DFT results

orthorhombic MoPt2 [Immm], single-crystalline, (100) top surface, in-plane current with I ⟂ [010], specularity parameter p = 0 at all surfaces by PBEsol + a Boltzmann size-effect model (remark: not checked against measurements; its bulk resistivity comes from a calculation that missed its lab check; the lattice has imaginary phonons at 295 K in one or more functionals) -> ρ_film (5 nm, 295 K) 42.2 uOhm cm, ρ_film (10 nm, 295 K) 33.6 uOhm cm, ρ_film (20 nm, 295 K) 29.1 uOhm cm
β-molybdenum monoboride, single-crystalline, (100) top surface, in-plane current with I ⟂ [001], specularity parameter p = 0 at all surfaces by r2SCAN + a Boltzmann size-effect model (remark: not checked against measurements; its bulk resistivity comes from a calculation that missed its lab check) -> ρ_film (5 nm, 295 K) 18.3 uOhm cm, ρ_film (10 nm, 295 K) 15.3 uOhm cm, ρ_film (20 nm, 295 K) 13.8 uOhm cm
γ-titanium monoaluminide, (001) single crystal, transport along [100], fully diffuse surface scattering (p = 0) by r2SCAN + a Boltzmann size-effect model (remark: not checked against measurements; its bulk resistivity comes from a calculation that missed its lab check) -> ρ_film (5 nm, 295 K) 19.5 uOhm cm, ρ_film (10 nm, 295 K) 16.7 uOhm cm, ρ_film (20 nm, 295 K) 15.4 uOhm cm
stage-1 LiC6, (0001) single crystal, transport along [11-20], fully diffuse surface scattering (p = 0) by r2SCAN + a Boltzmann size-effect model (remark: not checked against measurements; its bulk resistivity comes from a calculation that missed its lab check) -> ρ_film (5 nm, 295 K) 7.15 uOhm cm, ρ_film (10 nm, 295 K) 4.80 uOhm cm, ρ_film (20 nm, 295 K) 3.51 uOhm cm
L10 PtCd, single-crystalline, (001) top surface, in-plane current with I ⟂ [100], specularity parameter p = 0 at all surfaces by r2SCAN + a Boltzmann size-effect model (remark: not checked against measurements; its bulk resistivity comes from a calculation that missed its lab check) -> ρ_film (5 nm, 295 K) 21.0 uOhm cm, ρ_film (10 nm, 295 K) 13.4 uOhm cm, ρ_film (20 nm, 295 K) 9.01 uOhm cm
hexagonal rhenium diboride [P63/mmc], single-crystalline, (10-10) top surface, in-plane current with I ⟂ [-12-10], specularity parameter p = 0 at all surfaces by r2SCAN + a Boltzmann size-effect model (remark: not checked against measurements; its bulk resistivity comes from a calculation that missed its lab check) -> ρ_film (5 nm, 295 K) 5.04 uOhm cm, ρ_film (10 nm, 295 K) 3.98 uOhm cm, ρ_film (20 nm, 295 K) 3.41 uOhm cm
orthorhombic W2CoB2 [Immm], single-crystalline, (111) top surface, in-plane current with I ⟂ [1-10], specularity parameter p = 0 at all surfaces by r2SCAN + a Boltzmann size-effect model (remark: not checked against measurements; its bulk resistivity comes from a calculation that missed its lab check) -> ρ_film (5 nm, 295 K) 38.3 uOhm cm, ρ_film (10 nm, 295 K) 31.0 uOhm cm, ρ_film (20 nm, 295 K) 27.3 uOhm cm
δ-AuSn [P63/mmc], (0001) single crystal, transport along [11-20], fully diffuse surface scattering (p = 0) by r2SCAN + a Boltzmann size-effect model (remark: not checked against measurements; its bulk resistivity comes from a calculation that missed its lab check) -> ρ_film (5 nm, 295 K) 24.1 uOhm cm, ρ_film (10 nm, 295 K) 17.4 uOhm cm, ρ_film (20 nm, 295 K) 14.0 uOhm cm
orthorhombic nickel monosilicide [Pmmn], top surface (100), transport within that plane at right angles to [010], monocrystalline, completely diffuse boundary scattering, cell chosen with a < b by r2SCAN + a Boltzmann size-effect model (remark: not checked against measurements; its bulk resistivity comes from a calculation that missed its lab check) -> ρ_film (5 nm, 295 K) 12.6 uOhm cm, ρ_film (10 nm, 295 K) 9.96 uOhm cm, ρ_film (20 nm, 295 K) 8.49 uOhm cm
LuNi2Si2 [I4/mmm], (100) top surface, current along [010], single crystal with fully diffuse surfaces by r2SCAN + a Boltzmann size-effect model (remark: not checked against measurements; its bulk resistivity comes from a calculation that missed its lab check) -> ρ_film (5 nm, 295 K) 33.8 uOhm cm, ρ_film (10 nm, 295 K) 27.0 uOhm cm, ρ_film (20 nm, 295 K) 23.6 uOhm cm
hexagonal SrNi2Ge [P63/mmc], single-crystalline, specularity parameter p = 0, average over crystal orientations by r2SCAN + spin-orbit coupling + a Boltzmann size-effect model (remark: not checked against measurements; its bulk resistivity comes from a calculation that missed its lab check) -> ρ_film (5 nm, 295 K) 85.3 uOhm cm, ρ_film (10 nm, 295 K) 61.6 uOhm cm, ρ_film (20 nm, 295 K) 49.0 uOhm cm, ρ_film (50 nm, 295 K) 41.7 uOhm cm
D022 Al3Hf [I4/mmm], (001) top surface, current in that plane and perpendicular to [100], single crystal with fully diffuse surfaces, D022 structure by r2SCAN + a Boltzmann size-effect model (remark: not checked against measurements; its bulk resistivity comes from a calculation that missed its lab check) -> ρ_film (5 nm, 295 K) 20.7 uOhm cm, ρ_film (10 nm, 295 K) 15.2 uOhm cm, ρ_film (20 nm, 295 K) 12.2 uOhm cm
hafnium lead carbide MAX phase, single-crystalline, specularity parameter p = 0, average over crystal orientations by RPBE + a Boltzmann size-effect model (remark: not checked against measurements; its bulk resistivity comes from a calculation that missed its lab check) -> ρ_film (5 nm, 295 K) 52.5 uOhm cm, ρ_film (10 nm, 295 K) 40.5 uOhm cm, ρ_film (20 nm, 295 K) 34.2 uOhm cm, ρ_film (50 nm, 295 K) 30.6 uOhm cm
orthorhombic Rh2Si [Pnma], single-crystalline, specularity parameter p = 0, average over crystal orientations by RPBE + a Boltzmann size-effect model (remark: not checked against measurements; its bulk resistivity comes from a calculation that missed its lab check) -> ρ_film (5 nm, 295 K) 75.3 uOhm cm, ρ_film (10 nm, 295 K) 67.4 uOhm cm, ρ_film (20 nm, 295 K) 63.6 uOhm cm, ρ_film (50 nm, 295 K) 61.5 uOhm cm
cuprostibite (dicopper antimonide), (111) single crystal, transport along [1-10], fully diffuse surface scattering (p = 0) by r2SCAN + a Boltzmann size-effect model (remark: not checked against measurements; its bulk resistivity comes from a calculation that missed its lab check) -> ρ_film (5 nm, 295 K) 18.3 uOhm cm, ρ_film (10 nm, 295 K) 13.5 uOhm cm, ρ_film (20 nm, 295 K) 11.0 uOhm cm
cubic Cu2ScAl [Fm-3m], (110) single crystal, transport along [1-10], fully diffuse surface scattering (p = 0) by r2SCAN + a Boltzmann size-effect model (remark: not checked against measurements; its bulk resistivity comes from a calculation that missed its lab check) -> ρ_film (5 nm, 295 K) 29.1 uOhm cm, ρ_film (10 nm, 295 K) 21.7 uOhm cm, ρ_film (20 nm, 295 K) 17.5 uOhm cm
L12 TaRh3, (110) single crystal, transport along [001], fully diffuse surface scattering (p = 0) by r2SCAN + a Boltzmann size-effect model (remark: not checked against measurements; its bulk resistivity comes from a calculation that missed its lab check) -> ρ_film (5 nm, 295 K) 16.4 uOhm cm, ρ_film (10 nm, 295 K) 12.7 uOhm cm, ρ_film (20 nm, 295 K) 10.5 uOhm cm
hexagonal vanadium diboride, single-crystalline, specularity parameter p = 0, average over crystal orientations by r2SCAN + a Boltzmann size-effect model (remark: not checked against measurements; its bulk resistivity comes from a calculation that missed its lab check) -> ρ_film (5 nm, 295 K) 15.0 uOhm cm, ρ_film (10 nm, 295 K) 11.6 uOhm cm, ρ_film (20 nm, 295 K) 9.74 uOhm cm, ρ_film (50 nm, 295 K) 8.68 uOhm cm
orthorhombic MgNiGe [Pnma], (110) single crystal, transport along [001], fully diffuse surface scattering (p = 0) by r2SCAN + a Boltzmann size-effect model (remark: not checked against measurements; its bulk resistivity comes from a calculation that missed its lab check) -> ρ_film (5 nm, 295 K) 31.8 uOhm cm, ρ_film (10 nm, 295 K) 24.7 uOhm cm, ρ_film (20 nm, 295 K) 20.9 uOhm cm
LiRhIn2 [Fm-3m], (111) top surface, current in that plane and perpendicular to [10-1], single crystal with fully diffuse surfaces by r2SCAN + a Boltzmann size-effect model (remark: not checked against measurements; its bulk resistivity comes from a calculation that missed its lab check) -> ρ_film (5 nm, 295 K) 18.5 uOhm cm, ρ_film (10 nm, 295 K) 13.4 uOhm cm, ρ_film (20 nm, 295 K) 10.8 uOhm cm
orthorhombic Nb2B3 [Cmcm], (110) single crystal, transport along [001], fully diffuse surface scattering (p = 0) by r2SCAN + a Boltzmann size-effect model (remark: not checked against measurements; its bulk resistivity comes from a calculation that missed its lab check) -> ρ_film (5 nm, 295 K) 18.3 uOhm cm, ρ_film (10 nm, 295 K) 13.6 uOhm cm, ρ_film (20 nm, 295 K) 11.1 uOhm cm
delta-tungsten monocarbide, single-crystalline, (11-20) top surface, in-plane current with I ⟂ [0001], specularity parameter p = 0 at all surfaces by r2SCAN + a Boltzmann size-effect model (remark: not checked against measurements; its bulk resistivity comes from a calculation that missed its lab check) -> ρ_film (5 nm, 295 K) 37.3 uOhm cm, ρ_film (10 nm, 295 K) 25.9 uOhm cm, ρ_film (20 nm, 295 K) 19.5 uOhm cm
cubic TiCr2 [Fd-3m], single-crystalline, (110) top surface, in-plane current with I ⟂ [1-10], specularity parameter p = 0 at all surfaces by r2SCAN + a Boltzmann size-effect model (remark: not checked against measurements; its bulk resistivity comes from a calculation that missed its lab check) -> ρ_film (5 nm, 295 K) 27.6 uOhm cm, ρ_film (10 nm, 295 K) 21.1 uOhm cm, ρ_film (20 nm, 295 K) 17.5 uOhm cm
CrB-type ZrAl [Cmcm], (100) single crystal, transport along [001], fully diffuse surface scattering (p = 0) by r2SCAN + a Boltzmann size-effect model (remark: not checked against measurements; its bulk resistivity comes from a calculation that missed its lab check) -> ρ_film (5 nm, 295 K) 58.6 uOhm cm, ρ_film (10 nm, 295 K) 50.5 uOhm cm, ρ_film (20 nm, 295 K) 46.2 uOhm cm